Calculated properties

We ran DFT-HSE06 on a neutral Ga vacancy (site 3 of 5) in Ga7AlP8 (Pm) (32-atom cell, from the pure elements) (remark: doubtful: it includes the strain energy of another functional's geometry) and found that its formation energy is 5.11 eV. We ran DFT-PBEsol on neutral V_Ti in OTiZr₃ (Pm-3m) (35-atom simulation cell, with respect to the elemental phases) and found that its formation energy is 2.48 eV. We ran DFT-HSE06 on a neutral S vacancy (site 3 of 3) in Gd3CuSnS7 (P63) (24-atom cell, from the pure elements) (remark: doubtful: it includes the strain energy of another functional's geometry) and found that its formation energy is 3.79 eV. When neutral V_Ca in Ag₂CaSi₂ (I4/mmm) (25-atom simulation cell, with respect to the elemental phases) is calculated with MACE-MPA-0 (machine-learned potential), the formation energy is 3.25 eV. When a neutral Pd interstitial in La2IrPd3Ga4 (P-4m2) (30-atom cell, from the pure elements) is calculated with r²SCAN+SOC (remark: doubtful: it includes the strain energy of another functional's geometry), the formation energy is 0.59 eV. When neutral V_Cs (site 4 of 4) in Cs₄O₅Sb₂ (Cm) (44-atom simulation cell, with respect to the elemental phases) is calculated with MACE-MPA-0 (machine-learned potential), the formation energy is 2.03 eV. We ran PET-OMat-S (machine-learned potential) on neutral Mgᵢ in Ca₅Mg (P-62m) (36-atom cell, Ca-rich growth conditions) and found that its formation energy is 0.76 eV. We ran DFT (LDA) on neutral V_Mo (site 1 of 4) in Mo₄S₃Se₃Te₂ (Cm) (24-atom simulation cell, with respect to the elemental phases) (remark: doubtful: it includes the strain energy of another functional's geometry) and found that its formation energy is 5.57 eV. When a neutral Mg-on-In antisite in SrMg5In2 (Immm) (24-atom cell, from the pure elements) is calculated with r²SCAN+D3(BJ) (remark: doubtful: it includes the strain energy of another functional's geometry), the formation energy is 1.20 eV. We ran r²SCAN+SOC on neutral V_Ti in C₅Hf₂NbTi₂ (R-3m) (40-atom simulation cell, with respect to the elemental phases) (remark: doubtful: it includes the strain energy of another functional's geometry) and found that its formation energy is 8.35 eV. We ran PET-MAD-S 1.6+D3(BJ) (machine-learned potential) on neutral V_Y in CuS₃SrY (Cmcm) (36-atom simulation cell, with respect to the elemental phases) and found that its formation energy is 8.65 eV. We ran DFT-r2SCAN on neutral V_Na in H₆LuNaRu (F-43m) (36-atom simulation cell, with respect to the elemental phases) and found that its formation energy is 3.74 eV. When neutral P_Ga (site 2 of 4) in Ga₄NP₃ (P3m1) (32-atom simulation cell, with respect to the elemental phases) is calculated with vdW-DF (remark: doubtful: it includes the strain energy of another functional's geometry), the formation energy is 1.89 eV. We ran MACE-MPA-0 (machine-learned potential) on a neutral Ge-on-Zn antisite in Rh2ZnGe (Fm-3m) (32-atom cell, from the pure elements) and found that its formation energy is 0.51 eV. We ran DFT (LDA) on neutral V_In in Ag₄CuIn (P3m1) (24-atom simulation cell, with respect to the elemental phases) (remark: doubtful: it includes the strain energy of another functional's geometry) and found that its formation energy is 0.24 eV. When a neutral C vacancy (site 1 of 4) in Hf5Ta2C7 (C2/m) (42-atom cell, from the pure elements) is calculated with DFT-PBEsol, the formation energy is 1.14 eV. We ran PET-OMat-S (machine-learned potential) on a neutral Pt vacancy in Sn3PtS4Se4 (P3m1) (48-atom cell, from the pure elements) (remark: doubtful: it includes the strain energy of another functional's geometry) and found that its formation energy is 4.31 eV. We ran SOGGA on neutral V_Co in CoHf₃ (Cmcm) (24-atom cell, Co-rich growth conditions) (remark: doubtful: it includes the strain energy of another functional's geometry) and found that its formation energy is 1.82 eV. When neutral Sb_Ga (site 2 of 2) in AlGaSb₂ (P-4m2) (48-atom simulation cell, with respect to the elemental phases) is calculated with SevenNet-l3i5 (machine-learned potential), the formation energy is 1.12 eV. We ran PET-OMat-S (machine-learned potential) on neutral Y_Ga in Ga₂LaY (P4/mmm) (32-atom simulation cell, with respect to the elemental phases) and found that its formation energy is 1.71 eV. When neutral V_Co (site 2 of 3) in Co₅FeNi₁₂ (Cmmm) (36-atom simulation cell, with respect to the elemental phases) is calculated with DFT-HSE06 (remark: doubtful: it includes the strain energy of another functional's geometry), the formation energy is 1.80 eV. When neutral V_Si (site 4 of 9) in Si₉Sn₇ (Cm) (48-atom cell, Si-rich growth conditions) is calculated with r²SCAN+rVV10 (remark: doubtful: it includes the strain energy of another functional's geometry), the formation energy is -0.10 eV. When neutral V_Ni (6-fold site) in Co₃CuNi₂S₈ (R3m) (28-atom simulation cell, with respect to the elemental phases) is calculated with DFT (LDA) (remark: doubtful: it includes the strain energy of another functional's geometry), the formation energy is 2.77 eV. We ran DFT-r2SCAN on neutral V_Ge (site 2 of 2) in Ge₆MgRh₄ (I-42m) (33-atom simulation cell, with respect to the elemental phases) and found that its formation energy is 2.06 eV.